Calculated properties

Compound & Symmetry & Case & Functional & Surface energy [J/m²] \\
\hline
Ti3CrCo6Si2 & P3m1 & (01-12) surface & DFT-r2SCAN & 2.50 \\
Li$_2$PtCu(110) surface & Fm$\bar{3}$m & - & DFT-r2SCAN & 0.94 \\